First-principles data

According to RPBE//rev-vdW-DF2, the reaction Ni(tmeda)Cl2* → Ni(CH3N(CH3)CH2CHN(CH3)CH3)Cl2* + H* on Al/Ni-terminated NiAl(110) precovered with 7.3 CH3 per nm² (1.64 nm² cell, tmeda: tetramethylethylenediamine) (remark: may be bound too weakly, as this method favours another spin) has a transition-state energy relative to the gas-phase reactant of 3.78 eV and a transition-state destabilization relative to the clean surface, both energies referenced to the gas (positive = less stable) of 1.23 eV.
At the RPBE//rev-vdW-DF2 level, the formation of CHOH* and O* from HCOOH* on the Ir(111) slab with EtCp preadsorbed at a surface density of 1.2 nm⁻² (A = 1.61 nm²) (remark: any barrier to entering the layer is left out) shows a transition-state energy relative to the gas-phase reactant of 1.14 eV.
At the r²SCAN+rVV10//rev-vdW-DF2 level, the reaction Cu(hfac)(cod)* → Cu(CF3C(O)CC(CF3)O)(cod)* + H* on Al/Cu-terminated η2-CuAl(001) (axes b < c < a) (cod: 1,5-cyclooctadiene, hfac: hexafluoroacetylacetonate) (remark: the same calculation in rev-vdW-DF2 missed its lab check; it probably has a faster way to split) shows a transition-state energy relative to the gas-phase reactant of -1.08 eV.
At the RPBE//rev-vdW-DF2 level, bond scission in adsorbed C2H6 to give 2 CH3* on Rh(100) shows a transition-state energy relative to the gas-phase reactant of 2.24 eV.
At the rev-vdW-DF2 level, the dissociation of adsorbed SiCl4 into adsorbed SiCl3 and adsorbed Cl on the Si-terminated (111) surface of NiSi2 precovered with 8.7 Cl per nm² (A = 1.15 nm²) (remark: this method missed its lab check on clean surfaces' barriers; the barrier may be too high, as the path starts above the reactants' lowest state; the surface itself rearranges; the layer rearranges into a higher form than its reference, and a lower one may exist; the barrier may be too low, as DFT didn't follow the whole path) shows a transition-state energy relative to the gas-phase reactant of 2.63 eV.
At the RPBE//rev-vdW-DF2 level, the reaction Al(hfac)I2* → AlI2* + hfac* on Al/Cu-terminated θ-CuAl2(101) (hfac: hexafluoroacetylacetonate) (remark: DFT didn't follow the whole path) shows a transition-state energy relative to the gas-phase reactant of 0.70 eV.
At the optB88-vdW//rev-vdW-DF2 level, H2O2* dissociation to OOH* + H* on CH2CHCHCH2/Mo(110) with 1.8 CH2CHCHCH2 species/nm² (A = 1.12 nm²) (remark: the same calculation in rev-vdW-DF2 missed its lab check on clean surfaces' barriers; the layer has a lower arrangement that the search missed; only an estimate, as no saddle converged; a reactant or product has no intact minimum) shows a transition-state energy relative to the gas-phase reactant of -0.52 eV.
At the optB88-vdW//rev-vdW-DF2 level, the reaction Ru(CH2CHCHCH2)(PhEt)* → Ru(CH2CHCHCH2)* + PhEt* on Ru(0001) precovered with 7.5 H per nm² (1.59 nm² cell, PhEt: ethylbenzene) (remark: the same calculation in rev-vdW-DF2 missed its lab check on clean surfaces' barriers) shows a transition-state energy relative to the gas-phase reactant of -3.10 eV and a transition-state destabilization relative to the clean surface, both energies referenced to the gas (positive = less stable) of 0.05 eV.
According to optB88-vdW//rev-vdW-DF2, SiH3CH3* → CH3* + SiH3* on C54-TiSi2(111) (Si-terminated) with 10.3 Cl/nm² preadsorbed (A = 1.36 nm²) (remark: the same calculation in rev-vdW-DF2 missed its lab check on clean surfaces' barriers; the layer has a lower arrangement that the search missed; the barrier may be too high, as the path starts above the reactants' lowest state; the surface itself rearranges; counts from the reactant's rearranged layer; the top may be too high, as its layer is in a higher form than the reactant's; may include a further rebuilding of the surface) has a transition-state energy relative to the gas-phase reactant of 2.70 eV.
At the RPBE//rev-vdW-DF2 level, the reaction Al(C2H5)3* → Al(C2H5)2* + C2H5* on Al-terminated RuAl(100) precovered with 2.5 Me-amd per nm² (1.61 nm² cell, Me-amd: N,N'-dimethylacetamidinate) (remark: the layer rearranges into a higher form than its reference, and a lower one may exist) shows a transition-state energy relative to the gas-phase reactant of 2.84 eV.
At the rev-vdW-DF2 level, the reaction Ni(iPr-dad)2* → Ni(CH3CH(CH3)NCHCHNC(CH3)CH3)(iPr-dad)* + H* on Ni/Si-terminated NiSi(111) precovered with 3.9 Cl per nm² (1.54 nm² cell, iPr-dad: 1,4-diisopropyl-1,4-diazabutadiene) (remark: this method missed its lab check on clean surfaces' barriers; the layer rearranges into a higher form than its reference, and a lower one may exist; the search may have missed a lower arrangement of the layer; any barrier to entering the layer is left out) shows a transition-state energy relative to the gas-phase reactant of -0.77 eV.
At the RPBE//rev-vdW-DF2 level, the reaction IrCl(CO)3* → IrCl(CO)2* + CO* on Si-terminated IrSi(011) (axes b < a < c) precovered with 7.6 Cl per nm² (1.57 nm² cell) (remark: the layer rearranges into a higher form than its reference, and a lower one may exist) shows a transition-state energy relative to the gas-phase reactant of 2.52 eV and a transition-state destabilization relative to the clean surface, both energies referenced to the gas (positive = less stable) of 4.08 eV.
According to rev-vdW-DF2, the reaction CH4* → CH3* + H* on Si-terminated MnP-type RhSi(011) (axes b < a < c) precovered with 8.8 CH3 per nm² (A = 1.58 nm²) (remark: this method missed its lab check on clean surfaces' barriers; the layer has a lower arrangement that the search missed; the barrier may be too high, as the path starts above the reactants' lowest state; counts from the reactant's rearranged layer; the top may be too high, as its layer is in a higher form than the reactant's; the search may have missed a lower arrangement of the layer; the barrier may be too low, as DFT didn't follow the whole path) has a transition-state energy relative to the gas-phase reactant of 1.78 eV and a transition-state destabilization relative to the clean surface, both energies referenced to the gas (positive = less stable) of 0.78 eV.
At the r²SCAN+rVV10//rev-vdW-DF2 level, the reaction Co(iPr-amd)2* → Co(CH3CH(CH3)NC(CH2)NCH(CH3)CH3)(iPr-amd)* + H* on Si-terminated CoSi2(111) precovered with 6.1 Co per nm² (1.49 nm² cell, iPr-amd: N,N'-diisopropylacetamidinate) (remark: the same calculation in rev-vdW-DF2 missed its lab check on clean surfaces' barriers; may include the slab's own magnetism; the program warned about an electronic state; may be bound too weakly, as this method favours another spin) shows a transition-state energy relative to the gas-phase reactant of -2.41 eV.
At the r²SCAN+rVV10//rev-vdW-DF2 level, HI* dissociation to H* + I* on I-precovered (5.2 nm⁻²) Si-terminated NbSi2(10-12) (A = 1.53 nm²) (remark: the same calculation in rev-vdW-DF2 missed its lab check on clean surfaces' barriers; the surface itself rearranges; any barrier to entering the layer is left out; the saddle is mainly another motion than the bond's breaking) shows a transition-state energy relative to the gas-phase reactant of -0.37 eV.
At the r²SCAN+rVV10//rev-vdW-DF2 level, SiH2I2* → SiH2I* + I* on Ru/Si-terminated RuSi(110) (CsCl-type) with 12.3 O per nm² already adsorbed (A = 0.97 nm²) (remark: the same calculation in rev-vdW-DF2 missed its lab check on clean surfaces' barriers; the layer has a lower arrangement that the search missed; the surface itself rearranges; counts from the reactant's rearranged layer; the search may have missed a lower arrangement of the layer; may include a further rebuilding of the surface) shows a transition-state energy relative to the gas-phase reactant of 0.82 eV.